- tetragonal ZnIn2Se4 (space group P-42m): r2SCAN+rVV10 in-plane (ab) electron effective mass 0.15 mₑ, electron m* (∥ c) 0.18 mₑ
- colemanite (CaB3O4(OH)3·H2O): DFT (r2SCAN) average Bader volume per Ca atom 11.9 Å^3, average Bader volume per H atom 1.7 Å^3, average Bader volume per B atom 1.3 Å^3, average Bader volume per O atom 14.3 Å^3
- tetragonal Ag2AuAl (space group P4/nmm): DFT (r2SCAN) imaginary part of the interband dielectric function at 3 eV 6.1, imaginary part of the interband dielectric function at 5 eV 3.4
- orthorhombic Y2PtZn5 (space group Cmcm): DFT (r2SCAN) average Bader volume per Y atom 15.8 Å^3, average Bader volume per Pt atom 29.6 Å^3, average Bader volume per Zn atom 17.2 Å^3
- orthorhombic BiFe(SeO3)3 (space group P212121): r2SCAN+U average Bader volume per Bi atom 18.8 Å^3, average Bader volume per Fe atom 7.6 Å^3, average Bader volume per Se atom 16.5 Å^3, average Bader volume per O atom 15.2 Å^3
- monoclinic YTcO4Br (space group C2/m): hybrid DFT (HSE06) theoretical energy gap 1.54 eV
- LiCeCu2P2 (space group P-3m1): DFT (r2SCAN) formation energy from the elements -0.90 eV atom⁻¹
- triclinic C6H12Cl4N2O2Sn (space group P-1): r2SCAN+rVV10 theoretical smallest direct gap including spin–orbit coupling (SOC) 4.46 eV